First-principles data

r2SCAN+D3(BJ)-ATM gives Cd at the Ga position in In2GaSb3 (space group P21, #4) (substituted fraction x = 1/4) (remark: doubtful: it includes the strain energy of another functional's geometry) a substitutional energy of 0.58 eV. PET-MAD-S 1.6 (machine-learned potential) gives La at the Ba position in BaCuSn (space group P4/nmm, #129) (substituted fraction x = 1/8) a substitutional energy of -0.66 eV. r2SCAN+rVV10 predicts that Nb at the Si position in wurtzite-stannite Cu2HgSiS4 (substituted fraction x = 1/4) (remark: doubtful: it includes the strain energy of another functional's geometry) has a substitutional energy of 0.03 eV. hybrid DFT (HSE06) gives Pt at the Pd position (site 3 of 7) in Pd13Cu3 (space group Amm2, #38) (substituted fraction x = 1/26) a substitutional energy of -0.06 eV. PET-OMat-S (machine-learned potential) gives Cl at the S position (next to 4 Cd) in Cd5HgS6 (space group P2, #3) (substituted fraction x = 1/12) a substitutional energy of -0.26 eV. optB88-vdW predicts that Nb at the Mo position (next to 2 Mo and 6 Ta) in Ta5Mo3 (space group Pmm2, #25) (substituted fraction x = 1/12) (remark: doubtful: it includes the strain energy of another functional's geometry) has a substitutional energy of 0.36 eV. DFT (r2SCAN) gives P substituting for Se (site 4 of 4) in Pt5SSe4Te5 (space group P3m1) (1 in 12) (remark: doubtful: it includes the strain energy of another functional's geometry) a substitutional energy of 0.34 eV. mBEEF predicts that As substituting for P in LaPt2SnP (space group Cmme) (1 in 6) (remark: doubtful: it includes the strain energy of another functional's geometry) has a substitutional energy of -0.02 eV. DFT (r2SCAN) gives Al at the Ga position in LaY2Ga6 (space group P-31m, #162) (substituted fraction x = 1/18) a substitutional energy of 0.38 eV. PET-OMat-S (machine-learned potential) predicts that Zr at the Nb position in TlNbOF4 (space group C2, #5) (substituted fraction x = 1/4) has a substitutional energy of -0.60 eV. hybrid DFT (HSE06) predicts that Br at the Se position in HfGeSe (space group P4/nmm, #129) (substituted fraction x = 1/16) (remark: doubtful: it includes the strain energy of another functional's geometry) has a substitutional energy of 1.51 eV. PET-OMat-S (machine-learned potential) gives Ga at the In position in CuInBrI3 (space group P1, #1) (substituted fraction x = 1/5) a substitutional energy of 0.02 eV. DFT (PBEsol) predicts that F at the N position in Ti4N (space group Cmmm, #65) (substituted fraction x = 1/6) has a substitutional energy of 0.45 eV. r2SCAN+D3(BJ) gives Si at the Bi position (site 2 of 3) in Bi3InSe6 (space group Cm, #8) (substituted fraction x = 1/9) a substitutional energy of 1.03 eV. MACE-MPA-0+D3(BJ) (machine-learned potential) gives Sb at the P position (site 2 of 2) in HgP2 (space group Cm, #8) (substituted fraction x = 1/24) a substitutional energy of 0.26 eV. DFT-LDA predicts that Br at the Te position (next to 3 Hg and 1 Zn) in Hg2Zn2S3Te (space group Pm, #6) (substituted fraction x = 1/4) (remark: doubtful: it includes the strain energy of another functional's geometry) has a substitutional energy of -0.77 eV. DFT (r2SCAN) predicts that Ga at the B position in Sr3B2O6 (space group R-3c, #167) (substituted fraction x = 1/8) has a substitutional energy of 3.28 eV. DFT (r2SCAN) predicts that Nb at the Ru position in orthorhombic ruthenium diboride (substituted fraction x = 1/8) has a substitutional energy of -0.31 eV. DFT-LDA gives P substituting for C in LaCO (space group C2/m) (1 in 8) (remark: doubtful: it includes the strain energy of another functional's geometry) a substitutional energy of 1.00 eV. PET-MAD-S 1.6+D3(BJ) (machine-learned potential) gives Ag at the Cu position (site 1 of 2) in enargite-type copper selenophosphate (substituted fraction x = 1/12) a substitutional energy of 0.20 eV. DFT (PBEsol) gives Pb at the S position (site 1 of 3) in Cu2C3S3 (space group P-1, #2) (substituted fraction x = 1/12) (remark: doubtful: this method may have relaxed the cell to another structure than the given one) a substitutional energy of 1.91 eV. hybrid DFT (HSE06) predicts that N at the O position (site 4 of 5) in sodium triniobate (NaNb3O8) (space group Pmmn, #59) (substituted fraction x = 1/32) (remark: doubtful: it includes the strain energy of another functional's geometry) has a substitutional energy of 4.98 eV. rev-vdW-DF2 predicts that Sc substituting for W (site 2 of 2) in Nb2W2S7Te (space group P3m1) (1 in 6) (remark: doubtful: it includes the strain energy of another functional's geometry) has a substitutional energy of -1.16 eV. DFT (r2SCAN) gives S at the Te position in GaSiTe4 (space group I-4, #82) (substituted fraction x = 1/20) a substitutional energy of -0.82 eV.